DFT results

crystal & theory & remark & electronic reaction energy [eV] & reaction free energy with each gas at 1 bar (200 °C) [eV] & reaction free energy with each gas at 1 bar (300 °C) [eV] & reaction free energy with each gas at 1 bar (400 °C) [eV] \\
\hline
reaction Rh(C2H4)2Cp(g) + 18 HCOOH(g) → Rh(s) + 27 CO(g) + 31/2 H2(g) + 9 H2O(g) & optB88-vdW//rev-vdW-DF2 & this method missed its lab check, putting depositions too far uphill & 26.39 & -0.06 & -4.62 & -9.18 \\